Computed values

We ran r²SCAN on the (1 1 1) surface of Sr₅CaO₆ (#12) (top layer Sr₂O₂, then SrCaO₂) and found that its surface energy γ is 0.97 J m⁻².